At the r2SCAN+U level, Ag5Mn2Cl12 (No. 12) shows a magnetic moment of 0.42 μB per atom.
According to r2SCAN+rVV10 shifted to the HSE06 gap, Cs2LiBaBr5 (No. 36) has a refractive index at long wavelengths of 1.69, an electronic permittivity of 2.86, a refractive index at 589 nm of 1.72, a birefringence at long wavelengths of 0.017, a birefringence at 589 nm of 0.019 and a Abbe number of 38.
At the DFT (r2SCAN) level, ScTi2Ta (P4/mmm) shows an interband ε2 (0.5 eV) of 64, an interband ε2 (0.75 eV) of 61, an interband ε2 (1 eV) of 39, an interband ε2 (1.25 eV) of 28, an interband ε2 (1.5 eV) of 22 and an interband ε2 (2 eV) of 18.
At the r2SCAN+rVV10 level, Cs2LiIrCl6 (No. 164) shows a hole mass (in the ab plane) of 5.3 m_e and a hole mass (along c) of 2.6 m_e.
At the DFT (r2SCAN) level, La4Y5 (No. 139) shows a log moment slope with log volume of 1.77 and a hydrostatic bulk modulus of 30.5 GPa.
At the r2SCAN+rVV10 level, C14H20O5 (P21) shows an electrons per atom (filled shells, C 2p) of 2.8, a band centre from the valence band top (filled shells, C 2p) of -4.57 eV, an electrons per atom (filled shells, H 1s) of 0.7, a band centre from the valence band top (filled shells, H 1s) of -5.14 eV, an electrons per atom (filled shells, O 2p) of 4.7 and a band centre from the valence band top (filled shells, O 2p) of -3.66 eV.
At the DFT (r2SCAN) level, Na2Tm2US6 (No. 12) shows an electrons per atom (filled shells, Tm 5d) of 1.8, an electrons per atom (filled shells, U 6d) of 2.3, an electrons per atom (filled shells, U 5f) of 2.9, a band centre from the valence band top (filled shells, U 5f) of -0.70 eV, an electrons per atom (filled shells, S 3p) of 4.7 and a band centre from the valence band top (filled shells, S 3p) of -2.74 eV.
According to r2SCAN+rVV10, Tl2HgI2Br2 (No. 40) has an electrons per atom (filled shells, Tl 6s) of 2.0, a band centre from the valence band top (filled shells, Tl 6s) of -3.85 eV, an electrons per atom (filled shells, Tl 6p) of 0.9, an electrons per atom (filled shells, Hg 5d) of 10, a band centre from the valence band top (filled shells, Hg 5d) of -6.18 eV and an electrons per atom (filled shells, I 5p) of 5.3.